compound; case; method; remark; highest occupied level of the slab relative to the vacuum level before reaction [eV]; slab LUMO energy vs. vacuum before the reaction step [eV]
hydrogen-terminated silicon (110) with one Si-H bond per top-layer atom; "etch step (*Si)(*SiH)Si(OH)2 + H2O(g) → (*Si)Si(OH)3 + *SiH2 (H2O breaking the Si-Si chain bond; once the site has reacted with 1 H2O), 1.25 nm² cell"; r2SCAN+rVV10; its k-points omit Γ, so the gap may be too wide; -5.18; -3.14